First-principles data

ωB97M-V//r2SCAN+rVV10 predicts that the reaction O-H* + Ru(EtCp)2 → O-Ru(EtCp)* + EtCpH (Ru(EtCp)2 = bis(ethylcyclopentadienyl)ruthenium) at a full inhibitor layer of (dimethylamino)dimethyl(3,3,3-trifluoropropyl)silane (bound by SiMe2(C2H4CF3)(NMe2) + H* → SiC5H10F3* + C2H7N; 2.1 per nm²) on amorphous SiO₂ surface bearing 4.1 OH groups per nm² (1.45 nm² periodic slab model) (remark: not checked against measurements; one patch of a glass that a learned potential made; the slab has a lower form) has a reaction energy with the products still adsorbed, referenced to the separated reactants of 1.32 eV.
transition-state theory on rev-vdW-DF2//r2SCAN+rVV10 predicts that tetrakis(dimethylamido)hafnium adsorbed on a full inhibitor layer of benzenethiol (bound by PhSH → C6H5S* + ½ H2; 1.9 per nm²), less one molecule per cell, on clean Ru(0001) (supercell area 1.57 nm², p_gas = 10 Pa) (remark: not checked against measurements; the inhibitors move aside, over an unknown barrier; with estimated vibrations) has a log₁₀ of the equilibrium fractional surface coverage of the undissociated molecule at 250 °C, reactions excluded of 0.0.
rev-vdW-DF2//r2SCAN+rVV10 predicts that the reaction MoCl5 → MoCl4* + Cl* (opening one of the surface's Si-Ge bonds) on Si0.5Ge0.5(100)-(2×1), with one H on each dimer atom (1.22 nm² cell) (remark: not checked against measurements; one random arrangement of the alloy; other bonds change too) has an annealed-surface reaction energy, separated reactants to adsorbed products of -1.04 eV.
transition-state theory on r2SCAN+rVV10 predicts that the reaction MoCl5 → MoCl4* + Cl* at a full inhibitor layer of FC6H4NH2 (bound by FC6H4NH2 + OH* → C6H5NF* + H2O; 3.6 per nm²), less one molecule per cell, on amorphous Al2O3 with 7.2 OH per nm² (1.11 nm² cell, gas at 10 Pa) (remark: not checked against measurements; an unconfirmed saddle; in the adsorbed product the ligand only bridges to the surface; one patch of a glass that a learned potential made; the product can fall back, so it assumes a further step that takes 1 s; the slab has a lower form; with estimated vibrations) has a common logarithm of the net per-site reaction rate in s⁻¹ at 250 °C, competition from other reactions ignored of 1.5, a common logarithm of the net per-site reaction rate in s⁻¹ at 400 °C, competition from other reactions ignored of -1.8 and a common logarithm of the net per-site reaction rate in s⁻¹ at 550 °C, competition from other reactions ignored of -4.0.
r2SCAN+rVV10 gives H2 adsorbed on a full inhibitor layer of butanoic acid (bound by nPrCOOH → C4H7O2* + ½ H2; 5.6 per nm²) on bare TiN(100) surface (1.78 nm² periodic slab model) a shortest H–H distance between the molecule and the surface of 2.38 Å and a net charge of the adsorbed molecule by Bader charge analysis of 0.00 e.
transition-state theory on rev-vdW-DF2//r2SCAN+rVV10 gives the reaction HfCl4 → HfCl3* + Cl* at a full inhibitor layer of imidazole (bound by imidazole → C3H3N2* + ½ H2; 6.1 per nm²), less one molecule per cell, on clean Cu(111) (supercell area 1.48 nm², p_gas = 10 Pa) (remark: not checked against measurements; the product can fall back, so it assumes a further step that takes 1 s; with estimated vibrations) a common logarithm of the net per-site reaction rate in s⁻¹ at 150 °C, competition from other reactions ignored of -20.8, a common logarithm of the net per-site reaction rate in s⁻¹ at 250 °C, competition from other reactions ignored of -19.1 and a common logarithm of the net per-site reaction rate in s⁻¹ at 350 °C, competition from other reactions ignored of -18.0.
transition-state theory on rev-vdW-DF2//r2SCAN+rVV10 predicts that the reaction Ru(EtCp)2 → C14H17Ru* + H* (by C-H scission; Ru(EtCp)2 = bis(ethylcyclopentadienyl)ruthenium) at a full inhibitor layer of aniline (bound by aniline → C6H6N* + ½ H2; 4.3 per nm²) on bare NiAl(110) surface (supercell area 0.92 nm², p_gas = 10 Pa) (remark: not checked against measurements; from a constrained structure, not a true saddle; with estimated vibrations) has an Arrhenius activation energy at 250 °C, relative to the adsorbed state of 3.84 eV, a base-10 logarithm of the unimolecular rate constant from the adsorbed state in s⁻¹ at 250 °C of -23.0 and a log10 of the reaction probability per impingement at T = 250 °C of -35.7.
HSE06-D3(BJ)//r2SCAN+rVV10 gives the reaction O-H* + Mo(cht)(CO)3 → O-Mo(CO)3(cht·H)* (Mo(cht)(CO)3 = tricarbonyl(cycloheptatriene)molybdenum) on model of the native oxide film on cobalt, wurtzite CoO(0001) with bridging OH at a surface density of 5.7 nm⁻² (1.40 nm² periodic slab model) (remark: r2SCAN+rVV10 missed its lab check on barriers; includes a rearrangement of the surface; the adsorbed molecule has a nearly broken bond) an activation barrier from the adsorbed state of 1.47 eV.